Calculated properties

Crystal; Symmetry; System; Functional; Remark; Result; lab value
ordered GaP0.2As0.8; I-4m2, #119; +0.8% biaxial strain in the (001) plane; TM; doubtful: the cell may not be fully relaxed; calculated band-gap energy 0.98 eV; unstrained GaP0.2As0.8 (alloy, F-43m): band gap = 1.65 eV (300 K, direct, electroreflectance)
ScInSSe; R3m, #160; -; SCAN+rVV10; -; calculated Eg (direct) 1.669 eV; -